DFT results

We ran HSE06 on SrMg2Hg6 in Immm, no. 71 (+3.6% biaxial strain in (001), no Poisson relaxation) and found that its density of states within about 0.2 eV of the Fermi level is 0.314 states/eV per atom and its mean in-plane stress, positive in tension is 2.322 GPa.

When AlBiS in Cmc2_1, no. 36 (biaxially strained by -2% in the (001) plane) is calculated with SOGGA, the density of states within about 0.2 eV of the Fermi level is 0.125 states/eV per atom and the mean in-plane stress, positive in tension is -2.080 GPa.

When Ti2Fe2Ir2SnAl in P-4m2 (-2% uniaxial strain along [110]) is calculated with HSE06, the density of states within about 0.2 eV of the Fermi level is 0.112 states/eV per atom, the spin polarisation near the Fermi level is 91.60 %, the largest spin moment on one atom is 1.074 μB, the energy relative to the unstrained cell is 5.271 meV/atom and the uniaxial stress, positive in tension is -6.150 GPa.

When TiTa2C in Cmmm, no. 65 is calculated with SCAN, the density of states within about 0.2 eV of the Fermi level is 0.587 states/eV per atom and the mean Fermi velocity is 3.330 10⁵ m/s.

When YFeGa in P4/nmm, no. 129 (biaxially strained by -1% in the (110) plane) is calculated with r2SCAN, the density of states within about 0.2 eV of the Fermi level is 0.562 states/eV per atom, the energy relative to the unstrained cell is 2.435 meV/atom and the mean in-plane stress, positive in tension is -1.973 GPa.

When SrMg2Ag2 in I4/mmm, no. 139 is calculated with MS-PBEl, the density of states within about 0.2 eV of the Fermi level is 0.513 states/eV per atom.

We ran PBEsol on Ti3Mo5 in P4/mmm, no. 123 and found that its density of states within about 0.2 eV of the Fermi level is 1.024 states/eV per atom.

We ran PBEsol on Co7Ge in Fm-3m, no. 225 and found that its density of states within about 0.2 eV of the Fermi level is 1.266 states/eV per atom, its spin polarisation near the Fermi level is -69.90 % and its largest spin moment on one atom is 1.694 μB.

We ran HSE06+D3(BJ) on NbSSe in P3m1, no. 156 (constrained to the MoSSe lattice) and found that its density of states within about 0.2 eV of the Fermi level is 0.560 states/eV per atom.

We ran HSE06 on V7Ge in Pm-3, no. 200 and found that its density of states within about 0.2 eV of the Fermi level is 0.565 states/eV per atom, its shear modulus (Hill average) is 103.3 GPa, its Young's modulus (Hill average) is 265.5 GPa, its elastic constant C11 is 351.6 GPa, its elastic constant C12 is 134.2 GPa and its elastic constant C44 is 99.77 GPa.

When Sr2FeMoSe6 in Fm-3m, no. 225 is calculated with LDA, the density of states within about 0.2 eV of the Fermi level is 0.942 states/eV per atom, the spin polarisation near the Fermi level is -1.14 % and the largest spin moment on one atom is 2.634 μB.

When InB3NP3 in Pm, no. 6 is calculated with HSE06, the density of states within about 0.2 eV of the Fermi level is 0.128 states/eV per atom.

We ran LDA on ordered In0.5Al0.5Ni in P4/mmm, no. 123 and found that its density of states within about 0.2 eV of the Fermi level is 0.424 states/eV per atom and its mean Fermi velocity is 6.692 10⁵ m/s.

We ran r2SCAN on CaLa2CoO6 in R-3, no. 148 and found that its density of states within about 0.2 eV of the Fermi level is 0.520 states/eV per atom, its spin polarisation near the Fermi level is -100 %, its shear modulus (Hill average) is 57.29 GPa, its Young's modulus (Hill average) is 152.2 GPa, its elastic constant C11 is 228.4 GPa and its elastic constant C12 is 109.1 GPa.

We ran LDA on Ti4O5 in I4/m, no. 87 (+2% biaxial strain in (001), no Poisson relaxation) and found that its density of states within about 0.2 eV of the Fermi level is 0.494 states/eV per atom.

When TaRhCoPt in Pmmm, no. 47 is calculated with r2SCAN-L, the density of states within about 0.2 eV of the Fermi level is 0.329 states/eV per atom, the mean Fermi velocity is 3.954 10⁵ m/s, the spin polarisation near the Fermi level is -65.39 % and the largest spin moment on one atom is 0.909 μB.

When MnCo3 in P-6m2, no. 187 is calculated with PBEsol (remark: doubtful), the density of states within about 0.2 eV of the Fermi level is 1.396 states/eV per atom, the mean Fermi velocity is 2.655 10⁵ m/s, the spin polarisation near the Fermi level is 7.08 %, the shear modulus (Hill average) is 135.0 GPa, the Young's modulus (Hill average) is 341.1 GPa and the elastic constant C11 is 429.3 GPa.

We ran BLYP on InGa4P2N2Sb in Cm, no. 8 (pressurized to 7.5 GPa) and found that its density of states within about 0.2 eV of the Fermi level is 0.106 states/eV per atom.

We ran mBEEF on HgGeBi2 in I-42d (-1.6% uniaxial strain along [110]) and found that its density of states within about 0.2 eV of the Fermi level is 0.177 states/eV per atom.

When ordered TiGe0.4Si0.6 in P2/m, no. 10 (pressurized to 3 GPa) is calculated with r2SCAN (remark: doubtful), the density of states within about 0.2 eV of the Fermi level is 0.479 states/eV per atom.

We ran LDA on Sc2TiIn in P4/mmm and found that its density of states within about 0.2 eV of the Fermi level is 1.156 states/eV per atom and its mean Fermi velocity is 2.685 10⁵ m/s.

When PtCo3Pd in Imm2, no. 44 (constrained to the FeCo3Pd lattice) is calculated with PBEsol, the density of states within about 0.2 eV of the Fermi level is 0.957 states/eV per atom, the spin polarisation near the Fermi level is -60.91 % and the largest spin moment on one atom is 1.764 μB.

When Al2GaP3 in Immm, no. 71 is calculated with r2SCAN-L, the density of states within about 0.2 eV of the Fermi level is 0.435 states/eV per atom.

When Rh3Zn2 in R-3m, no. 166 is calculated with r2SCAN, the density of states within about 0.2 eV of the Fermi level is 0.975 states/eV per atom.

When Ni3Cu2Zn3 in Immm, no. 71 (biaxially strained by +3% in the (001) plane) is calculated with LDA, the density of states within about 0.2 eV of the Fermi level is 0.403 states/eV per atom.

We ran AM05 on VMoNi8 in P4/m, no. 83 (+0.8% uniaxial strain parallel to [100]) and found that its density of states within about 0.2 eV of the Fermi level is 1.179 states/eV per atom.

We ran WC on Ta3Ru2CN4 in P3m1, no. 156 and found that its density of states within about 0.2 eV of the Fermi level is 0.689 states/eV per atom.

We ran vdW-DF2 on CoSn8 in P-62m, no. 189 (remark: doubtful) and found that its density of states within about 0.2 eV of the Fermi level is 0.697 states/eV per atom.

When CoSi2 in Pnnm is calculated with HSE06, the density of states within about 0.2 eV of the Fermi level is 0.209 states/eV per atom.

We ran r2SCAN on KReF6 in R-3m, no. 166 (remark: doubtful: the average over energy may be far from the value at the Fermi level itself, and can even change the other way) and found that its density of states within about 0.2 eV of the Fermi level is 0.735 states/eV per atom.

We ran PBEsol on Ta4Pd in I4/m, no. 87 and found that its density of states within about 0.2 eV of the Fermi level is 0.869 states/eV per atom.

We ran r2SCAN+SOC on Sr2Ir4InGe3 in P-4m2, no. 115 and found that its density of states within about 0.2 eV of the Fermi level is 0.450 states/eV per atom.